{"formula": "triclinic As4S3O", "sg": "P1", "case": "under biaxial strain of +3% in the (001) plane", "xc": "DFT-LDA", "strain energy [meV atom⁻¹]": 9.399, "average in-plane stress (σxx + σyy)/2 (tensile > 0) [GPa]": 2.382}